Crystal, Space group, Functional, Result
CaMoO3, Pnma, DFT-HSE06, net magnetic moment 0.00 μB per atom
lithium gadolinium molybdate, P2/c, DFT-r2SCAN, bulk modulus 88 GPa
Ag18 Bi5 Se18 W1, P1, DFT-r2SCAN, formation energy -0.16 eV per atom
BaPd(NO2)4·H2O, P2_1/c, DFT-r2SCAN, volume 12.9 Å³ per atom